AlB2-type ScZn2 was studied in DFT-r2SCAN, where its DOS within ~0.4 eV of EF equals 0.616 states/eV per atom, its shear modulus (VRH average) equals 60.78 GPa, its Young's modulus (Voigt–Reuss–Hill average) equals 147.6 GPa, its frequency of the highest optical mode at Γ in the computed cell equals 247.3 cm⁻¹, its ν_VRH equals 0.214 and its isotropic aggregate VP equals 5.421 km/s.
Within GLLB-SC, Ca2MgS3 (space group P-3m1) is found to have a conduction-band effective mass of 0.46 mₑ.
Within DFT-PBEsol, InB3N4 (space group P-43m) is found to have a ν_VRH of 0.270, a HV (empirical estimate) of 22.80 GPa, an isotropic aggregate VP of 9.520 km/s, a speed of sound (shear waves, polycrystal) of 5.346 km/s and a Debye characteristic temperature from elastic data of 886.1 K.
PbGeCl2I2 (space group P-1, no. 2) was studied in DFT (LDA) (remark: doubtful: it includes the strain energy of another functional's geometry), where its formation energy from the elements equals -0.92 eV/atom.